1. NbSeI₂, two-dimensional structure, +2.4% biaxial strain in its plane: HSE06 electron affinity 4.28 eV
2. Cd₃Fe₃VO₈ in C2/m, no. 12: PBE+U lattice constant a 10.86 Å, lattice constant b 6.503 Å, lattice constant c 6.396 Å, β of the conventional cell 123.3 °
3. La₃TiAl₂O₉ in P4/mmm, no. 123: SevenNet-l3i5 (machine-learned potential) lowest optical phonon at the zone centre (negative if imaginary) 52.22 cm⁻¹
4. In7AlN8 in Pm, +1% biaxial strain in the (001) plane: r²SCAN energy relative to the unstrained cell 2.263 meV/atom, mean in-plane stress, positive in tension 2.639 GPa
5. Pb₂ZrSnO₆ in R3m, no. 160: LDA (remark: doubtful: it includes the strain energy of another functional's geometry) energy relative to the P4/mmm structure -49.96 meV/atom
6. Li6PAs in P-6m2, +4.5% biaxial strain in the (10-10) plane: SCAN hole mass (harmonic mean over directions) 0.492 m_e, energy relative to the unstrained cell 17.22 meV/atom, mean in-plane stress, positive in tension 3.682 GPa
7. TiSi₂C₃ in P3m1, no. 156, -2.25% biaxial strain in the (0001) plane: LDA calculated smallest direct gap 0.982 eV
8. Sn₆SSe₂Te₃ in C2/m, no. 12: PBEsol volume 28.1 Å³ per atom